First-principles data

OH-terminated amorphous SiO2 (4.1 OH nm⁻²), reaction O-H* + AlMe3 → O-AlMe2* + CH4 (AlMe3 = trimethylaluminium) at a full inhibitor layer of (dimethylamino)trimethylsilane (bound by SiMe3(NMe2) + H* → SiC3H9* + C2H7N; 2.8 per nm²), less one molecule per cell,, 1.45 nm² cell, gas at 10 Pa / transition-state theory on r²SCAN+rVV10 (remark: not checked against measurements; one patch of a glass that a learned potential made; the slab has a lower form; with estimated vibrations) / log10[k_des(product) (s⁻¹)] at 250 °C: 12.1 / log10 of the probability of reaction per gas-surface collision at 250 °C: -3.3
Al2O3 on (0001) GaN, O atom (bonded to 3 Al at 1.72 to 2.00 Å; 1.9 Å from the defect's centre; 2.9 Å into the amorphous Al2O3 from the interface at the N face (000-1) of GaN) at interstitial H (charge +1; 3.5 Å into the amorphous Al2O3 from the interface at the N face (000-1) of GaN) in a stack / r²SCAN ΔSCF on HSE06 geometries (remark: atoms' shifts narrowly missed their lab check; one small model of the interface; the glass has partly ordered; includes a wider rearrangement of the stack) / O 1s binding energy shift relative to the average inside the defect-free amorphous Al2O3: 0.67 eV
Si–Si oxidation in Si(SiH3)2F–SiH3 (Si cluster model) by CH3COOOH(aq), 3 further explicit waters, etchant at 1 mol/L, multistep oxidation / ωB97M-V/SMD//B3LYP-D4 (remark: this method missed its lab check; in ωB97M-V/SMD it lies below a neighboring minimum, so is no barrier from that side) / ΔG(separated reactants → TS1) for Si-O formation with 2 H transfers at 25 °C: 43.7 kJ/mol
diamond cubic silicon (space group Fd-3m, cubic), substitutional Cr impurity (CrSi), net spin 2 μB at charge 0 and 3 μB at charge -1 / HISS (remark: may be a broken-symmetry spin state; such barriers missed their lab check, and real ones can be far lower) / Marcus barrier for conduction-band electron capture by the 0 charge state: 0.09 eV
copper (Cu) (space group Fm-3m, cubic), atomic S_ads on the (111) face, unreconstructed, with the A step (close-packed, with a square microfacet), on the vicinal (557) surface with terraces 12.4 Å wide, one S per 7.6 Å of step, with S at the step, bonded to 2 Cu of the step's edge, 2 Cu of the step's foot and 1 Cu of the terrace / PBEsol (remark: converged only to about 0.04 eV) / work-function shift Δφ with respect to the clean surface: 0.11 eV
calcium- and zirconium-codoped wurtzite GaN, with 12.5% and 12.5% of cation sites occupied, respectively, stress-free, one quasi-random Ga36Ca6Zr6N48 cell, single domain / r2SCAN (remark: not checked against measurements) / elastic tensor component C11: 265 GPa / elastic tensor component C12: 127 GPa / elastic tensor component C13: 107 GPa / elastic tensor component C33: 243 GPa / elastic tensor component C44: 73 GPa
Nb–N bond cleavage in NbO(OH)2-NHNbO(OH)2 (a cluster model of the oxidized niobium nitride surface) by F⁻ in aqueous solution, 3 further explicit waters, etchant at 1 mol/L, a path on which the metal first binds the new group / ωB97M-V/SMD//B3LYP-D4 (remark: this method missed its lab check; includes the metal's uptake of water; the metal may hold too few waters; forms with a further bridge, which can be much lower, were left out) / free energy of the pre-reaction complex with respect to the isolated reactants at 25 °C: -45.9 kJ/mol / relative Gibbs energy of TS1 (Nb-F formation, 25 °C, separated reactants taken as zero): -40.5 kJ/mol / ΔG of the intermediate vs. separated reactants (bond intact, new ligand other than H2O on the metal, 25 °C): -96.6 kJ/mol / Gibbs free energy of the product complex relative to the separated reactants at 25 °C: -128.0 kJ/mol
ZrO2 (Pca2₁) doped with Ge at 6.25% of the cation sublattice, stress-free, one quasi-random Zr30Ge2O64 cell, uniform polarization reversal with oxygen crossing the cation planes, through Pbcm / r2SCAN (remark: the same calculation in r2SCAN+rVV10 missed its lab check; real films switch at far lower fields) / E_c,int from the path's maximum slope, forward direction: 17.3 MV/cm / intrinsic coercive field for backward switching, from the steepest slope of the energy path: 17.3 MV/cm
beryllium oxide (BeO) (space group P6_3mc, hexagonal), deformation-type intrinsic stacking fault (I2) on (0001) / r2SCAN / dilatation normal to the fault plane: 0.011 Å / potential energy offset for electrons across the fault, cation-face side minus anion-face side: -0.266 eV
monoclinic hafnia, As dopant on a Hf site (AsHf), net spin 1 μB at charge -4 and 0 μB at charge -5 / DD-r²SCAN (remark: it has rearranged away from the named sites; one charge is never the lowest (negative U); such values missed their lab check) / structural relaxation energy of the q = -4 state from the atomic positions of the q = -5 state: 0.89 eV / Huang–Rhys S of the final charge state -4 after a vertical transition at the geometry of charge state -5: 33 / effective phonon frequency ħΩ for charge state -4 in the -4/-5 configuration coordinate diagram: 21 meV / structural relaxation energy of the q = -5 state from the atomic positions of the q = -4 state: 0.89 eV / Huang–Rhys S of the final charge state -5 after a vertical transition at the geometry of charge state -4: 32 / effective phonon frequency ħΩ for charge state -5 in the -4/-5 configuration coordinate diagram: 21 meV
tungsten on the boron site in freestanding monolayer h-BN / dielectric-dependent range-separated hybrid r²SCAN (remark: such values missed their lab check) / charge-state transition level (+1/+2) referenced to the VBM: -0.12 eV / defect level ε(+2/+1) with respect to the vacuum level: -7.96 eV / charge-state transition level (0/+1) referenced to the VBM: 2.51 eV / defect level ε(+1/0) with respect to the vacuum level: -5.34 eV / charge-state transition level (−1/0) referenced to the VBM: 6.29 eV / defect level ε(0/-1) with respect to the vacuum level: -1.56 eV
tantalum hemicarbide (Ta2C) (space group P-3m1, trigonal), Mo diffusing interstitially / RPBE on r²SCAN geometries (remark: not checked against measurements) / migration barrier within the (001) plane: 2.73 eV / upper bound on the 3D migration barrier: 3.41 eV / formation energy of the highest transition state for Mo migration, referenced to bulk Mo: 9.90 eV
ZnEt2 adsorbed on Si0.5Ge0.5(100)-(2×1), with one Cl on each dimer atom, coverage 0.82 per nm², intact / r²SCAN+rVV10 (remark: not checked against measurements; one random arrangement of the alloy; at best metastable, as a reacted form is lower in r2SCAN+rVV10) / E_ads (negative for stable adsorption): -0.44 eV
SiBr4 adsorbed on Si-terminated hexagonal MoSi2(10-11) / r²SCAN+rVV10//rev-vdW-DF2 (remark: the same calculation in rev-vdW-DF2 missed its lab check on binding energies) / adsorption free energy in the harmonic approximation at 200 °C and 10 Pa: 0.73 eV / adsorption free energy in the harmonic approximation at 300 °C and 10 Pa: 0.98 eV / adsorption free energy in the harmonic approximation at 400 °C and 10 Pa: 1.23 eV
the reaction cyclo[CH(CH3)CH2CH2CH2CH2]* → cyclo[C(CH3)CH2CH2CH2CH2]* + H* on Pt(111) / optB88-vdW//rev-vdW-DF2 (remark: not checked against measurements) / ΔE_rxn (species adsorbed separately): 0.07 eV
capacitor at V = 0 (film: wurtzite Al0.75Y0.25N (0001), both electrodes: TaN (111) with Ta termination), 8 cation planes thick, ordered alloy with zigzag chains of the rarer cation, rock-salt TaN strained to fit the film, abrupt single-domain model / TASK on r²SCAN+rVV10 geometries (remark: the same calculation in r2SCAN+rVV10 missed its lab check; the electrode is strained by up to 7.8%; an electrode reconstructed; includes any change in the interface's bonding) / change in electron barrier height on polarisation reversal (pointing away from the electrode minus towards it): -0.40 eV
gaseous MoCl3(NMe2), name: trichloro(dimethylamido)molybdenum / binary-encounter-Bethe (BEB) theory on Hartree-Fock orbitals with an ωB97M-V threshold (remark: not checked against measurements; Hartree-Fock's electronic state may differ from DFT's) / Maxwellian-averaged ionization rate coefficient at an electron temperature of 2 eV: 4.2e-16 m³/s / Maxwellian-averaged ionization rate coefficient at an electron temperature of 3 eV: 3.5e-15 m³/s / Maxwellian-averaged ionization rate coefficient at an electron temperature of 5 eV: 2.4e-14 m³/s / Maxwellian-averaged ionization rate coefficient at an electron temperature of 10 eV: 1.3e-13 m³/s
5-atom rhodium cluster on the (110) surface of tantalum, lowest form found, unreacted with the surface / PBEsol (remark: the same calculation in r2SCAN+rVV10 missed its lab check) / energy gain per atom on clustering of isolated adatoms (positive if clustering is favourable): 0.00 eV / dissociation energy for loss of one atom as an isolated adatom: 0.00 eV / energy per atom above the bulk-metal reference: -0.73 eV / cluster binding energy per atom with respect to atoms in vacuum (> 0 if bound): 7.41 eV / fragmentation energy, N → 3 + 2 atoms, both fragments adsorbed: 0.15 eV
Sn at the coincidence interface of Mo(110) with β-Si3N4(0001), one solute atom per 1.05 nm², matched at 15:2 surface cells, rotated by 19.5°, Si3N4 strained by 3.6% and 1.5% / PBEsol (remark: the same calculation in r2SCAN missed its lab check; an idealized interface, with no sites tried inside the Si3N4; the fracture surfaces are metastable; includes a transfer of charge that parted faces wouldn't have) / Rice-Wang change in cleavage work per impurity atom (negative when embrittling), impurity left on the Si3N4 side of the cleaved interface: -0.33 eV
low-density amorphous InGaZnO4 (4.75 g/cm³), In atom (with a share of the trapped electrons; neighbours O at 2.11, 2.16, 2.37 and 2.44 Å; nearest metal Zn at 2.63 Å; 4.04 Å from the defect) at an O vacancy holding one H (charge -1; as H on metal; the missing O was bonded to 1 In and 3 Zn; nearest metals Zn at 1.7 Å, In at 2.0 Å, Zn at 2.3 Å, Zn at 3.1 Å and Zn at 3.2 Å) / r2SCAN (remark: such values missed their lab check, which had only other elements; a learned potential made the glass; it may ionize in a larger cell; metals trap two of the electrons, and in HSE06 such forms are almost never as stable as charge +1) / QCC C_Q for In-115: -339 MHz / η_Q: 0.51
reaction W((CH3)3CN)2(N(CH3)2)2(g) + 2 SiH3CH3(g) → WSi2(s) + 2 CH3C(CH2)CH3(g) + 2 CH3NCH2(g) + 2 HCN(g) + 7 H2(g) / r²SCAN+rVV10//rev-vdW-DF2 (remark: this method missed its lab check, putting depositions too far uphill) / electronic reaction energy ΔE_r: 8.08 eV / reaction free energy ΔG(T = 200 °C, p_i = 1 bar for each gas): 0.40 eV / reaction free energy ΔG(T = 300 °C, p_i = 1 bar for each gas): -0.93 eV / reaction free energy ΔG(T = 400 °C, p_i = 1 bar for each gas): -2.28 eV
O vacancy capturing one H in amorphous Ga-Zn-O (Ga:Zn = 1:2), charge -1, with H bonded to Ga at 1.54 Å, and 2.77 Å from the nearest O / r2SCAN (remark: a learned potential made the glass; this method's wavenumbers just missed their lab check) / wavenumber of the stiffest harmonic H mode: 1961 1/cm / Bader charge of the hydrogen atom: -0.39 e
AlFI2/Al3Ti(110) (Al-terminated) / optB88-vdW//rev-vdW-DF2 (remark: the same calculation in rev-vdW-DF2 missed its lab check on binding energies) / adsorption free energy in the harmonic approximation at 200 °C and 10 Pa: -1.00 eV / adsorption free energy in the harmonic approximation at 300 °C and 10 Pa: -0.73 eV / adsorption free energy in the harmonic approximation at 400 °C and 10 Pa: -0.46 eV
β-Si3N4(0001) with 6.0 surface NH2 and 6.0 surface NH species per square nanometre, reaction N-H* + AlEt3 → N-AlEt2* + C2H6 (first ligand exchange), 1.50 nm² cell / r²SCAN+rVV10 / zero-point vibrational energy (ZPVE) correction to the barrier height, measured from the adsorbed state: -0.12 eV / zero-point energy correction to the transition-state energy relative to the separated reactants: -0.06 eV / ΔZPE_ads before reaction: 0.06 eV / ZPE correction to the reaction energy, separated reactants → separated products: 0.02 eV
wurtzite CoO(0001) with 5.7 bridging OH per nm² (a model of native cobalt oxide), reaction HfCl4 → HfCl3* + Cl* at a full inhibitor layer of butanethiol (bound by BuSH + OH* → C4H9S* + H2O; 5.7 per nm²), 1.40 nm² cell, gas at 10 Pa / transition-state theory on r²SCAN+rVV10 (remark: not checked against measurements; a structure isn't fully relaxed; from a constrained structure, not a true saddle; the final products' energy is unknown; with estimated vibrations) / log10 of net reaction events per site per second at 150 °C, disregarding competing reactions: -34.9 / log10 of net reaction events per site per second at 250 °C, disregarding competing reactions: -28.4 / log10 of net reaction events per site per second at 350 °C, disregarding competing reactions: -24.0
the aqueous equilibrium [Mn(H2O)6]²⁺ + F⁻ ⇌ [MnF(H2O)5]⁺ + H2O / r²SCAN-D4/SMD//B3LYP-D4 with no outer waters (remark: the same calculation in ωB97M-V/SMD missed its lab check; the method's mean absolute error on like measurements is 8.8 log units) / log10 K_assoc at T = 25 °C: 15.5
Heusler ScNi2Sn, r2SCAN structure / r²SCAN+SOC / product of bulk resistivity and electron mean free path, ρ₀λ, for constant mean free path: 13.0 ×10⁻¹⁶ Ω m²
a-In-Zn-O with an In:Zn atomic ratio of 5:1 / r2SCAN (remark: a learned potential made the glass) / share of linked metal-oxygen polyhedra that share a corner: 70 % / share of linked metal-oxygen polyhedra that share an edge: 29 % / share of linked metal-oxygen polyhedra that share a face: 1 %
P42/nmc-phase ZrO2 whose cation sites are 6.25% Sc and whose O sites are 1.56% vacant, the vacancies compensating the dopant, clamped to the polar phase's (111) plane at -1% biaxial strain, in its own lowest orientation, one quasi-random Zr30Sc2O63 cell / HSE06 on r²SCAN+rVV10 geometries (remark: not checked against measurements) / highest occupied level relative to that of the polar Pca2_1 film, aligned at the anions: -0.12 eV / conduction band minimum relative to that of the polar Pca21 film (aligned at the anions): 0.56 eV
bare Ru(0001), reaction Ta(NMe2)5 → C10H29N5Ta* + H* (by C-H scission; Ta(NMe2)5 = pentakis(dimethylamido)tantalum) at a full inhibitor layer of butanethiol (bound by BuSH → C4H9S* + ½ H2; 5.7 per nm²), less one molecule per cell,, 1.57 nm² cell, gas at 10 Pa / transition-state theory on r²SCAN+rVV10 (remark: not checked against measurements; from a constrained structure, not a true saddle; with estimated vibrations) / Arrhenius parameter E_a for the rate constant from the adsorbed state at 250 °C: 3.99 eV / log10 A (s⁻¹), reaction from the adsorbed state, 250 °C: 9.6 / log k (base 10, k in s⁻¹) for the surface reaction from the adsorbed state at 250 °C: -28.9 / log10 of the probability of reaction per gas-surface collision at 250 °C: -42.9
elementary step SiClF2* + * → SiF2* + Cl* on Mo3Si(110) with Si termination / rev-vdW-DF2 (remark: not checked against measurements) / ΔE_rxn (species adsorbed separately): 0.35 eV
cyclic C(CH2CH3)(SiI3)CHCHCHCH adsorbed on Si-terminated CoSi2(111) / r²SCAN+rVV10//rev-vdW-DF2 (remark: the same calculation in rev-vdW-DF2 missed its lab check on binding energies) / adsorption free energy in the harmonic approximation at 200 °C and 10 Pa: 0.63 eV / adsorption free energy in the harmonic approximation at 300 °C and 10 Pa: 0.93 eV / adsorption free energy in the harmonic approximation at 400 °C and 10 Pa: 1.22 eV